Relaxed structures from a DFT study of one V atom on free-standing monolayer 1H-MoS2 with Nb in place of one Mo

They can include metastable forms and reference structures, such as a clean host or a free molecule. Learned potentials proposed many of the starting structures, and made any amorphous part.

A slab (Mo26NbS54V, net moment 2 μB), relaxed in r2SCAN+rVV10:
82
Lattice="14.2758 8.2421 0 -14.2758 8.2421 0 0 0 17" pbc="T T F"
S 12.05 7.655 6.196
V -0.717 15.025 7.266
S 0.002 1.838 7.645
S 3.163 1.836 7.631
S -3.162 1.876 7.584
S -4.758 4.577 7.607
S -1.584 4.587 7.618
S 1.584 4.573 7.63
S 4.749 4.563 7.618
S -9.511 7.317 7.615
S -6.341 7.314 7.614
S -3.173 7.319 7.621
S -0.003 7.314 7.626
S 3.168 7.312 7.618
S 6.328 7.307 7.6
S 9.465 7.281 7.57
S -1.602 10.049 7.629
S 1.584 10.048 7.622
S -7.933 10.06 7.616
S -4.758 10.062 7.621
S 4.753 10.058 7.611
S 7.92 10.067 7.589
S -6.359 12.794 7.602
S -3.154 12.809 7.642
S 0.023 12.796 7.567
S 3.177 12.798 7.616
S 6.343 12.812 7.611
S 1.585 15.52 7.555
Mo 11.156 8.194 9.018
Mo 7.922 8.232 9.14
Mo 9.51 10.973 9.147
Mo -4.769 13.718 9.147
Mo -1.595 2.757 9.17
Mo 1.593 2.759 9.202
Mo -6.344 5.481 9.168
Mo -3.175 5.489 9.173
Mo -0.001 5.491 9.186
Mo 3.172 5.49 9.18
Mo 6.341 5.48 9.163
Mo -11.098 8.234 9.17
Mo -7.926 8.227 9.17
Mo -4.762 8.229 9.176
Mo -1.589 8.228 9.183
Mo 1.586 8.226 9.179
Mo 4.758 8.228 9.168
Mo -9.517 10.976 9.177
Mo -6.349 10.973 9.173
Mo -3.182 10.97 9.192
Mo -0.008 10.964 9.174
Mo 3.172 10.971 9.173
Mo 6.344 10.976 9.161
Mo -1.568 13.669 9.243
Mo 1.601 13.699 9.186
Mo 4.758 13.723 9.169
Nb -14.252 8.245 9.285
S 9.571 7.343 10.639
S 11.101 9.984 10.648
S -4.759 4.549 10.719
S -1.602 4.576 10.735
S 1.593 4.591 10.748
S 4.764 4.568 10.73
S -9.513 7.32 10.725
S -6.346 7.307 10.729
S -3.179 7.313 10.736
S -0.001 7.318 10.742
S 3.179 7.319 10.735
S 6.358 7.315 10.715
S 12.621 7.29 10.733
S -11.098 10.054 10.735
S -7.93 10.058 10.731
S -4.772 10.054 10.737
S -1.585 10.06 10.74
S 1.58 10.056 10.733
S 4.765 10.058 10.725
S 7.937 10.052 10.708
S -6.347 12.816 10.718
S 3.187 12.796 10.735
S 6.347 12.804 10.722
S -0.019 1.908 10.804
S -3.229 12.801 10.758
S 0.028 12.779 10.758
S 1.65 15.517 10.785

A slab (Mo26NbS54V, net moment 2 μB), relaxed in r2SCAN+rVV10:
82
Lattice="14.2758 8.2421 0 -14.2758 8.2421 0 0 0 17" pbc="T T F"
S -0.003 1.914 6.194
S 1.608 4.597 6.25
S -12.611 7.282 6.213
S -3.212 12.808 6.24
S 0.043 12.785 6.241
S -7.914 4.568 6.275
S -4.743 4.555 6.278
S -1.586 4.582 6.263
S 4.779 4.574 6.267
S -9.498 7.326 6.272
S -6.33 7.313 6.268
S -3.164 7.319 6.262
S 0.015 7.324 6.255
S 3.195 7.325 6.263
S 6.373 7.321 6.282
S 12.637 7.295 6.264
S 11.116 9.99 6.348
S -11.083 10.06 6.263
S -7.915 10.064 6.266
S -4.757 10.06 6.26
S -1.569 10.066 6.258
S 1.595 10.062 6.265
S 4.78 10.064 6.273
S 7.952 10.058 6.29
S -6.332 12.823 6.279
S 3.202 12.802 6.263
S 9.586 7.349 6.357
Nb -14.237 8.251 7.713
Mo -1.579 2.762 7.828
Mo 1.608 2.765 7.796
Mo -9.503 5.487 7.828
Mo -6.329 5.486 7.83
Mo -3.16 5.495 7.825
Mo 0.014 5.497 7.811
Mo 3.188 5.496 7.817
Mo 6.357 5.486 7.834
Mo -11.083 8.24 7.828
Mo -7.911 8.233 7.827
Mo -4.746 8.235 7.822
Mo -1.574 8.234 7.815
Mo 1.602 8.232 7.819
Mo 4.773 8.234 7.829
Mo -9.502 10.982 7.821
Mo -6.334 10.98 7.825
Mo -3.166 10.976 7.806
Mo 0.008 10.971 7.824
Mo 3.187 10.977 7.825
Mo 6.359 10.982 7.837
Mo -4.753 13.725 7.85
Mo -1.553 13.675 7.756
Mo 1.616 13.705 7.812
Mo 7.938 8.238 7.857
Mo 9.525 10.979 7.851
Mo 11.172 8.2 7.977
S 0.018 1.844 9.352
S 3.179 1.842 9.366
S -3.146 1.88 9.413
S -7.917 4.576 9.387
S -4.742 4.583 9.391
S -1.568 4.592 9.38
S 1.6 4.579 9.367
S 4.765 4.569 9.379
S -9.496 7.323 9.382
S -6.325 7.32 9.383
S -3.158 7.325 9.377
S 0.013 7.319 9.372
S 3.184 7.318 9.379
S 6.343 7.313 9.397
S 9.482 7.288 9.427
S -7.918 10.066 9.381
S -4.743 10.068 9.377
S -1.586 10.055 9.369
S 1.6 10.054 9.376
S 4.768 10.064 9.386
S 7.936 10.073 9.409
S -6.343 12.8 9.395
S -3.139 12.815 9.356
S 0.039 12.802 9.432
S 3.192 12.804 9.381
S 1.601 15.526 9.442
V -0.7 15.031 9.734
S 12.068 7.657 10.806

A slab (Mo26NbS54V), relaxed in r2SCAN+rVV10:
82
Lattice="14.2758 8.2421 0 -14.2758 8.2421 0 0 0 17" pbc="T T F"
S -0.014 12.077 6.242
V -0.011 13.841 7.29
S 12.663 7.32 7.516
S -1.669 10.054 7.542
S 1.648 10.054 7.542
S 1.591 15.562 7.516
S -3.19 1.848 7.608
S 3.169 1.848 7.608
S -0.011 1.881 7.586
S -7.937 4.59 7.611
S -4.771 4.59 7.604
S -1.603 4.593 7.597
S 1.582 4.593 7.597
S 4.749 4.59 7.604
S 7.915 4.59 7.611
S -9.502 7.328 7.611
S -6.356 7.332 7.604
S -3.197 7.33 7.584
S -0.011 7.326 7.565
S 3.175 7.33 7.584
S 6.334 7.332 7.604
S 9.481 7.328 7.611
S -7.943 10.084 7.607
S -4.798 10.079 7.588
S 4.777 10.079 7.588
S 7.921 10.084 7.607
S -3.194 12.839 7.623
S 3.173 12.839 7.623
Mo -0.011 11.08 8.949
Mo -0.011 5.513 9.145
Mo -1.594 8.253 9.117
Mo 1.572 8.253 9.117
Mo -3.203 10.995 9.128
Mo 3.181 10.995 9.128
Nb -0.011 0.021 9.169
Mo -4.771 2.76 9.162
Mo -1.606 2.771 9.159
Mo 1.585 2.771 9.159
Mo 4.75 2.76 9.162
Mo -9.513 5.502 9.179
Mo -6.349 5.505 9.165
Mo -3.182 5.514 9.154
Mo 3.16 5.514 9.154
Mo 6.328 5.505 9.165
Mo 9.492 5.502 9.179
Mo -11.093 8.248 9.153
Mo 11.071 8.248 9.153
Mo -7.933 8.252 9.165
Mo -4.77 8.254 9.151
Mo 4.749 8.254 9.151
Mo 7.911 8.252 9.165
Mo -6.362 10.999 9.164
Mo 6.341 10.999 9.164
Mo -1.647 13.776 9.218
Mo 1.625 13.775 9.218
S -1.527 10.137 10.6
S 1.506 10.137 10.6
S -0.011 12.805 10.64
S 3.167 1.836 10.711
S -0.011 1.886 10.741
S -7.926 4.585 10.727
S -4.76 4.594 10.718
S -1.596 4.606 10.71
S 1.575 4.606 10.71
S 4.738 4.594 10.718
S 7.904 4.585 10.727
S -9.522 7.345 10.723
S -6.344 7.339 10.719
S 6.323 7.339 10.719
S 9.5 7.345 10.723
S -3.166 7.357 10.699
S -0.011 7.359 10.686
S 3.144 7.357 10.699
S -7.943 10.085 10.722
S -4.763 10.079 10.707
S 4.741 10.079 10.707
S 7.921 10.085 10.723
S 11.087 10.078 10.711
S -3.216 12.781 10.744
S 3.195 12.781 10.744
S -12.66 7.345 10.758
S 12.638 7.345 10.758

A slab (Mo26NbS54V, net moment 2 μB), relaxed in r2SCAN+rVV10:
82
Lattice="14.2758 8.2421 0 -14.2758 8.2421 0 0 0 17" pbc="T T F"
V -0.015 14.698 6.277
S -0.016 1.901 7.534
S -12.567 7.342 7.501
S 12.535 7.342 7.499
S -0.016 12.733 7.504
S 3.187 1.852 7.584
S -4.78 4.577 7.604
S -1.611 4.593 7.59
S 1.58 4.593 7.59
S 4.748 4.578 7.603
S 7.9 4.566 7.598
S -9.476 7.319 7.585
S -6.346 7.315 7.605
S -3.192 7.314 7.602
S -0.016 7.313 7.598
S 3.161 7.314 7.602
S 6.314 7.315 7.605
S 9.445 7.32 7.585
S -1.613 10.032 7.585
S 1.582 10.033 7.585
S -7.935 10.067 7.602
S -4.784 10.053 7.596
S 4.752 10.053 7.596
S 7.903 10.067 7.603
S 11.058 10.094 7.584
S -3.228 12.784 7.56
S 3.196 12.784 7.561
S 6.344 12.808 7.598
Mo -1.615 2.756 9.128
Mo 1.583 2.756 9.128
Mo 9.49 5.484 9.14
Mo -11.062 8.248 9.127
Mo 11.031 8.248 9.128
Nb 14.26 8.239 9.066
Mo -0.016 10.942 9.133
Mo -3.193 10.971 9.138
Mo 3.162 10.971 9.138
Mo -1.624 13.704 9.084
Mo 1.591 13.704 9.084
Mo 4.754 13.726 9.14
Mo 4.754 2.746 9.155
Mo -6.358 5.487 9.163
Mo -3.191 5.49 9.16
Mo -0.016 5.488 9.151
Mo 3.16 5.491 9.159
Mo 6.326 5.488 9.163
Mo -7.925 8.233 9.159
Mo -4.769 8.231 9.163
Mo -1.605 8.224 9.155
Mo 1.573 8.224 9.155
Mo 4.738 8.231 9.163
Mo 7.893 8.233 9.159
Mo -6.357 10.98 9.158
Mo 6.326 10.98 9.159
Mo 9.49 10.988 9.156
S -0.016 12.814 10.633
S -1.628 15.539 10.648
S 1.597 15.54 10.649
S -0.016 1.834 10.677
S 3.157 1.824 10.693
S -4.775 4.57 10.719
S -1.603 4.566 10.705
S 1.571 4.566 10.705
S 4.743 4.57 10.719
S 7.922 4.573 10.713
S -9.52 7.317 10.705
S -6.351 7.317 10.723
S -3.185 7.316 10.721
S -0.016 7.312 10.713
S 3.153 7.316 10.72
S 6.32 7.317 10.723
S 9.488 7.316 10.705
S -7.94 10.067 10.717
S -4.766 10.069 10.713
S -1.602 10.062 10.701
S 1.57 10.062 10.701
S 4.734 10.069 10.713
S 7.909 10.067 10.717
S 11.087 10.066 10.693
S -3.173 12.816 10.674
S 3.142 12.816 10.674
S 6.322 12.815 10.713
